First-principles data

We ran DFT-HSE06 on Pt on Si's site next to interstitial O in diamond cubic Si (Fd-3m) (charge +1, spin 1/2, about Cs symmetry, nucleus: Si with 4 Si at 2.35 to 2.37 Å, 5.89 Å from the atom with the most spin, mean of 2 alike) (remark: probably depends on the cell's size; the isotropic part lacks core polarization) and found that its principal ²⁹Si hyperfine value (smallest in size) is -2.90 MHz, its principal ²⁹Si hyperfine value (middle in size) is -3.07 MHz and its principal ²⁹Si hyperfine value (largest in size) is -8.64 MHz.

When the H_{i}–V_{Si} complex in 4H-SiC (P6_3mc) (4H polytype, charge -1, spin 1, on the hexagonal site of Si, about C3v symmetry, nucleus: Si with 4 C at 1.83 to 1.91 Å, 1.83 Å from the atom with the most spin, mean of 6 alike) is calculated with DFT-HSE06 (remark: the isotropic part lacks core polarization), the principal ²⁹Si hyperfine value (smallest in size) is 10.7 MHz, the principal ²⁹Si hyperfine value (middle in size) is 11.7 MHz and the principal ²⁹Si hyperfine value (largest in size) is 12.4 MHz.

We ran DFT-HSE06 on As_{N} in β-Si3N4 (charge -1, spin 1/2, on the N site with 3 Si at a mean 1.74 Å, about C1 symmetry, nucleus: Si with 4 N at 1.70 to 1.73 Å, 4.75 Å from the atom with the most spin) (remark: this charge is never the stable one; the isotropic part lacks core polarization) and found that its principal ²⁹Si hyperfine value (smallest in size) is -67.1 MHz, its principal ²⁹Si hyperfine value (middle in size) is -67.3 MHz and its principal ²⁹Si hyperfine value (largest in size) is -77.5 MHz.